Computed values

Formula  Space group  Case  Theory  Remark  Result
HfO2 + 25 at.% Zr (cation basis), orthorhombic Pbca, antipolar  -  0 GPa, Hf24Zr8O64 quasirandom supercell, single configuration  r²SCAN+rVV10  -  mean Bader net atomic charge on zirconium 2.69 e; mean Bader net atomic charge on hafnium 2.73 e; mean Bader net atomic charge on oxygen -1.36 e
clean Cu(111) surface after addition of 1.5 F/nm²  -  recoil ejection of Cu from the surface, kick along the outward normal to the Cu atom, which has 9 Cu-Cu and 1 Cu-F bonds to the surface and lies 1.40 Å below the highest atom, 0.66 nm² cell at 0 K  r²SCAN molecular dynamics  this method missed its lab check on differences between elements' cohesive energies; may be off, as the trajectory didn't conserve energy well; it probably has to squeeze past another atom; from the kinematics of one elastic head-on hit from behind, so not a sputtering threshold  minimum He projectile energy E_min for the threshold recoil 25.5 eV; minimum Ne projectile energy E_min for the threshold recoil 7.77 eV; minimum Ar projectile energy E_min for the threshold recoil 6.00 eV; minimum Kr projectile energy E_min for the threshold recoil 5.80 eV; minimum Xe projectile energy E_min for the threshold recoil 6.47 eV; minimum electron kinetic energy needed to reach the recoil threshold 144 keV
HCl on O-precovered Ru(0001) (quarter monolayer, hcp hollows, 2×2 periodicity)  -  adsorbed without dissociation, 0.99/nm²  RPA@PBEsol//r²SCAN+rVV10  not checked against measurements; at best metastable, as a reacted form is lower in r2SCAN+rVV10  adsorbate binding energy Eb (more negative = stronger binding) -0.51 eV
α-cristobalite SiO2(101) with 4.9 Q³ silanols/nm²  -  Si atom (in Cl4Si2; bonded to 3 Cl and Si) of the adsorbed product of the step O-Si(SiCl3)Cl2* + H → O-Si(SiCl3)Cl* + HCl (earlier: Si2Cl6 binds at O-H and loses Cl as HCl; SiCl3 = trichlorosilyl), areal coverage of 0.61 per square nanometer  HSE06 ΔSCF on r²SCAN+rVV10 geometries  not checked against measurements; the product may have lower forms  Si 2p3/2 core-electron binding energy shift (ΔCEBE) relative to Si bound to 3 Cl and Si in an isolated Si2Cl6 molecule -0.80 eV
α-alumina  R-3c  oxygen self-interstitial, charge 0, atom: O with 4 Al at 1.84 to 2.05 Å, 3.2 Å from the defect  HSE06 ΔSCF on r²SCAN geometries  such values missed their lab check  O 1s core-level shift relative to the perfect crystal -0.18 eV
pair of neutral Mg and Sb atoms in vacuum  -  lowest state found, impact parameter b = 0, vs. Ecm  scalar-relativistic r²SCAN  not checked against measurements  apsis of the collision at 1000 eV 0.527 Å
aqueous conversion of [Ni(OH)2(H2O)4]⁺ (octahedral, doublet) to [NiO(H2O)5]⁺ (octahedral, quartet)  -  liquid water as the balancing species  ωB97M-V/SMD//B3LYP-D4 with 12 explicit outer waters and a learned potential's vibrations  not checked against measurements; unsure by about 10 kJ/mol  Gibbs energy change under standard-state conditions at 25 °C 0.0 kJ/mol
gaseous IrCp(OH2)⁻  -  quartet, in loosely held pieces, anion of: aqua(cyclopentadienyl)iridium  ωB97M-V//ωB97X-D3(BJ)  -  E_elec(S = 1/2) − E_elec(S = 3/2) 0.26 eV